Simulation summary

Compound & Symmetry & Case & Theory & Remark & Result \\
\hline
ZnInAlS4 & R3m & (11-20) surface, 7.9 Å film & hybrid DFT (HSE06) & - & theoretical smallest direct gap 2.460 eV \\
NbTaO4 & Cm & - & DFT (LDA) & - & volume 11.7 Å³/atom \\
NiH & - & (001) film, about 11 Å thick & WC & doubtful & density of states within about 0.2 eV of the Fermi level 0.480 states/eV per atom \\
SnSi$_{3}$Ge$_{4}$ & Pmm2 & - & rev-vdW-DF2 & - & theoretical widest gap near the Fermi level 0.262 eV; theoretical gap between filled and empty levels 0.262 eV \\
HfZrO$_{4}$ & P2$_{1}$/m & - & DFT-PBEsol & - & theoretical smallest direct gap 4.371 eV \\
Ga$_{3}$Al$_{2}$AsSb$_{4}$ & Imm2 & (1 0 0) face, thickness t = 4.3 Å & DFT (LDA) & doubtful: it includes the strain energy of another functional's geometry & surface energy 0.61 J/m2 \\
CaV2O6 & C2/m & (110) surface, 10.3 Å film & DFT-PBEsol & - & electron affinity 4.83 eV \\
GaAlN$_{2}$ & P3m1 & (11$\bar{2}$0) face, thickness t = 6.3 Å & DFT (LDA) & - & electron affinity 4.04 eV \\